{"formula": "wurtzite GaN", "case": "As on the N site complexed with Cd on the Ga site, charge 0, spin 1/2, about Cs symmetry, nucleus: Ga with 4 N at 1.91 to 1.97 Å, 3.31 Å from the atom with the most spin", "xc": "HSE06 hybrid DFT", "remark": "the isotropic part lacks core polarization", "⁶⁹Ga A-tensor eigenvalue of least magnitude [MHz]": -10.1, "⁶⁹Ga A-tensor eigenvalue of intermediate magnitude [MHz]": -10.9, "largest-magnitude principal value of the ⁶⁹Ga hyperfine tensor [MHz]": -11.1}